gas-phase ligand exchange Al(CH3CH(CH3)O)(CH3)2 + In(CH3)3 → Al(CH3)3 + In(CH3CH(CH3)O)(CH3)2 by PBE0-D3(BJ)//ωB97X-D3(BJ) (remark: not checked against measurements) -> reaction enthalpy at 298 K 72.6 kJ/mol